First-principles data

r2SCAN gives Sn$_3$AgSr$_2$ (Pmm2, orthorhombic) an interband ε2 (3 eV) of 11 and an interband ε2 (5 eV) of 5.0. r2SCAN predicts that Ta$_3$InO$_9$ (Pnma, orthorhombic) has a mean Bader charge (In) of 2.07 e, a mean Bader charge (Ta) of 3.04 e and a mean Bader charge (O) of -1.24 e.